With PET-OMat-S (machine-learned potential), we obtain for NiAu4 (space group Im-3m, No. 229) a lowest zone-centre optic mode frequency (negative when imaginary) of 29.04 1/cm.
With PBEsol, we obtain for a 2D form of CoCl2 a lowest zone-centre optic mode frequency (negative when imaginary) of 157.5 1/cm.